AgNiF$_6$ (No. 148) was studied in r2SCAN+U, where its mean phonon frequency (Ag) equals 186 cm-1, its mean phonon frequency (Ni) equals 318 cm-1 and its mean phonon frequency (F) equals 287 cm-1.

stannic sulfide (No. 227) (T/K = 300) was studied in r²SCAN, where its frequency below which heat is carried in 100 nm grains (50%) equals 52 cm-1 and its frequency below which heat is carried in 100 nm grains (90%) equals 176 cm-1.

Within r2SCAN + spin-orbit coupling, PtSnS (Pca21) (remark: The undoped crystal's own electrons and holes change the coefficient by 10 μV/K or more up to 10¹⁹ per cm³ at 900 K, and the second set's often at heavier doping and lower temperature too. Those values hang on the gap, and on giving electrons and holes the same relaxation time. r2SCAN usually makes a gap too narrow. HSE06 gives these bands a gap of 1.03 eV) is found to have a undoped Seebeck coefficient (600 K) of -245 μV/K and a undoped Seebeck coefficient (900 K) of -154 μV/K.

Within r²SCAN, Ag$_2$TiSiO$_5$ (No. 129) (remark: without LO-TO splitting) is found to have a top optical phonon of 962 cm⁻¹.

Within r²SCAN, KCu(CO3)F (Pmc21) is found to have an energy above hull of 0.0 meV/atom, a cohesive energy of 4.82 eV/atom and a density of 3.35 g/cm³.

Ho(SeO$_3$)F (No. 14) (T/K = 600) was studied in r²SCAN, where its median free path (heat carriers) equals 11 nm, its median speed (heat carriers) equals 2.3 km/s and its median lifetime (heat carriers) equals 3.8 ps.

PtSnSe$_4$ (No. 12) was studied in r2SCAN+rVV10, where its mean phonon frequency (Pt) equals 146 cm-1, its mean phonon frequency (Sn) equals 138 cm-1 and its mean phonon frequency (Se) equals 162 cm-1.

Within HSE06 + spin-orbit coupling, electrons in NbSe2Br2 (P-1) is found to have a Seebeck coefficient at 900 K (doping 1e+18 per cm³) of -734 μV/K, a Seebeck coefficient at 900 K (doping 1e+19 per cm³) of -536 μV/K, a Seebeck coefficient at 900 K (doping 1e+20 per cm³) of -338 μV/K and a Seebeck coefficient at 900 K (doping 1e+21 per cm³) of -143 μV/K.

Within r²SCAN, Lu$_{15}$ScO$_{24}$ (No. 5) is found to have a mean on site force constant (Lu) of 262 N/m, a mean on site force constant (Sc) of 229 N/m and a mean on site force constant (O) of 183 N/m.

Holes in Hf$_2$TiS$_6$ (No. 12) was studied in HSE06 + spin-orbit coupling, where its highest power factor over relaxation time (300 K) equals 14 ×10¹⁰ W/(m K² s), its highest power factor over relaxation time (600 K) equals 36 ×10¹⁰ W/(m K² s) and its highest power factor over relaxation time (900 K) equals 63 ×10¹⁰ W/(m K² s).

Ti$_3$Ir$_2$Ga$_3$ (No. 189) was studied in r²SCAN, where its plasma energy equals 2.1 eV, its root mean square Fermi speed equals 0.33 ×10⁶ m/s, its states of both spins at Fermi level equals 0.24 per eV per atom, its electron phonon coupling lambda equals 0.31, its transport electron phonon coupling equals 0.38 and its phonon energy below which half of the transport coupling lies equals 16 meV.

Within r²SCAN, dicobalt boride (No. 140) is found to have a mean linear thermal expansion (1000 K) of 11.1 ppm/K.

Within HSE06 + spin-orbit coupling, BaCuScTe$_3$ (No. 63) is found to have a undoped Seebeck coefficient (300 K) of 251 μV/K, a undoped Seebeck coefficient (600 K) of 93 μV/K and a undoped Seebeck coefficient (900 K) of 51 μV/K.

chalcopyrite ZnGeSb$_2$ (T/K = 300) was studied in r2SCAN+rVV10, where its lattice thermal conductivity (a) equals 17 W/(m K), its lattice thermal conductivity (b) equals 17 W/(m K) and its lattice thermal conductivity (c) equals 16 W/(m K).

Cu$_2$Ga$_2$TeSe$_3$ (No. 5) was studied in r2SCAN + spin-orbit coupling (remark: The undoped crystal's own electrons and holes change the coefficient by 10 μV/K or more up to 10¹⁸ per cm³ at 600 K and up to 10¹⁹ at 900 K, and the second set's often at heavier doping and lower temperature too. Those values, of which some even have their sign reversed, hang on the gap, and on giving electrons and holes the same relaxation time. r2SCAN usually makes a gap too narrow. HSE06 gives these bands a gap of 1.22 eV), where its undoped conductivity over relaxation time (best conducting, 300 K) equals 5.1e-05 ×10¹⁸ per Ω m s, its undoped conductivity over relaxation time (best conducting, 600 K) equals 0.023 ×10¹⁸ per Ω m s, its undoped conductivity over relaxation time (best conducting, 900 K) equals 0.23 ×10¹⁸ per Ω m s, its undoped conductivity over relaxation time (second, 300 K) equals 4.7e-05 ×10¹⁸ per Ω m s, its undoped conductivity over relaxation time (second, 600 K) equals 0.022 ×10¹⁸ per Ω m s and its undoped conductivity over relaxation time (second, 900 K) equals 0.22 ×10¹⁸ per Ω m s.

Within r2SCAN+rVV10, Mg5MnSb4 (P3m1) (at 300 K) is found to have a median free path (heat carriers) of 9.4 nm, a median speed (heat carriers) of 2.1 km/s and a median lifetime (heat carriers) of 4.6 ps.

Within r2SCAN+rVV10 and r2SCAN, NaLaSe$_2$ (No. 166) is found to have an electron Frohlich coupling of 2.00, an electron polaron binding of 54 meV, an electron polaron mass of 0.89 m_e, a hole Frohlich coupling of 3.11, a hole polaron binding of 86 meV and a hole polaron mass of 3.2 m_e.

Within r2SCAN+rVV10 and r2SCAN, potassium hexaiodotellurate(IV) (No. 14) is found to have an electron Frohlich coupling of 1.86, an electron polaron binding of 32 meV, an electron polaron mass of 0.97 m_e, a hole Frohlich coupling of 2.79, a hole polaron binding of 49 meV and a hole polaron mass of 2.9 m_e.

Within r2SCAN+rVV10, K2CaMgSb2 (P-4m2) (at 300 K) is found to have a lattice thermal conductivity within one 100 nm grain (a) of 1.9 W/(m K), a lattice thermal conductivity within one 100 nm grain (b) of 1.9 W/(m K) and a lattice thermal conductivity within one 100 nm grain (c) of 0.84 W/(m K).

Holes in ordered Hg$_{0.125}$Cd$_{0.875}$Te (No. 216) was studied in HSE06 + spin-orbit coupling, where its highest power factor over relaxation time (300 K) equals 5.5 ×10¹⁰ W/(m K² s), its highest power factor over relaxation time (600 K) equals 16 ×10¹⁰ W/(m K² s) and its highest power factor over relaxation time (900 K) equals 28 ×10¹⁰ W/(m K² s).

Within r²SCAN, Hf4CN3 (Pm-3m) is found to have a resistivity at 300 K of 15.0 μΩ cm.

Within r2SCAN and HSE06, LiPdAlF6 (P-31c) is found to have a highest polar longitudinal frequency of 712 cm-1.

Within r2SCAN + spin-orbit coupling, holes in Ca$_3$Ga$_2$O$_6$ (No. 139) is found to have a Seebeck coefficient at 900 K (doping 1e+18 per cm³) of 691 μV/K, a Seebeck coefficient at 900 K (doping 1e+19 per cm³) of 493 μV/K, a Seebeck coefficient at 900 K (doping 1e+20 per cm³) of 300 μV/K and a Seebeck coefficient at 900 K (doping 1e+21 per cm³) of 146 μV/K.

Within HSE06 + spin-orbit coupling, holes in Cu2HgGeSeS3 (Cm) is found to have a Seebeck coefficient at 600 K (doping 1e+18 per cm³) of 636 μV/K, a Seebeck coefficient at 600 K (doping 1e+19 per cm³) of 440 μV/K, a Seebeck coefficient at 600 K (doping 1e+20 per cm³) of 258 μV/K and a Seebeck coefficient at 600 K (doping 1e+21 per cm³) of 115 μV/K.

Within r²SCAN, Cu$_2$HfTe$_2$Se (No. 12) (T/K = 600) is found to have a cubic forces at classical thermal displacements percent of harmonic of 30, a four phonon percent of heat carrying phonons scattering of 13 and a tunnelling percent of conductivity of 10.

UNCl (P4/nmm) (at 600 K) was studied in r²SCAN, where its median speed (heat carriers along the worst direction) equals 1.0 km/s and its median lifetime (heat carriers along the worst direction) equals 7.7 ps.

Within r2SCAN + spin-orbit coupling, electrons in CsCuO (No. 63) (remark: The undoped crystal's own electrons and holes change the coefficient by 10 μV/K or more up to 10¹⁸ per cm³ at 900 K, and the second set's often at heavier doping and lower temperature too. Those values hang on the gap, and on giving electrons and holes the same relaxation time. r2SCAN usually makes a gap too narrow. HSE06 gives these bands a gap of 2.20 eV) is found to have a highest power factor over relaxation time (300 K) of 11 ×10¹⁰ W/(m K² s), a highest power factor over relaxation time (600 K) of 27 ×10¹⁰ W/(m K² s) and a highest power factor over relaxation time (900 K) of 44 ×10¹⁰ W/(m K² s).

Within r2SCAN+rVV10, Ag2HgSiTe4 (I-42m) (at 300 K) is found to have a lattice thermal conductivity of 0.45 W/(m K), an isotopically pure lattice thermal conductivity of 0.45 W/(m K), a lattice thermal conductivity in 100 nm grains of 0.38 W/(m K), a lattice thermal diffusivity of 0.35 mm²/s, an isochoric heat capacity of 1.28 MJ/(m³ K) and a heat capacity weighted anharmonic linewidth percent of frequency of 7.2.

Ag$_3$Sc$_3$ZrS$_8$ (No. 166) was studied in r2SCAN + spin-orbit coupling, where its undoped conductivity over relaxation time (a, 900 K) equals 0.0030 ×10¹⁸ per Ω m s and its undoped conductivity over relaxation time (c, 900 K) equals 0.0022 ×10¹⁸ per Ω m s.

ordered Ga$_{0.75}$Al$_{0.25}$N (No. 8) was studied in r²SCAN, where its band edge's slope at 300 K (valence edge at a fixed lattice) equals 0.16 meV/K, its band edge's zero point shift (valence edge at a fixed lattice) equals 128 meV and its band edge's shift at 300 K (valence edge at a fixed lattice) equals 155 meV.

V3Te (Pm-3n) was studied in r²SCAN, where its rms displacement along one axis at 298 K (V) equals 0.062 Å and its rms displacement along one axis at 298 K (Te) equals 0.060 Å.

niobium(IV) oxide (No. 88) was studied in r²SCAN, where its electronic permittivity equals 10.9, its ionic permittivity equals 17.1, its refractive index equals 3.30, its birefringence equals 0.027, its reflectance below the gap equals 0.286 and its electronic polarisability equals 6.44 Å³ per formula unit. Experiment gives NbO2 (low-temperature phase (distorted rutile), I41/a) an electronic permittivity of 7.2 (in the basal plane, 298 K, IR reflectance oscillator fit).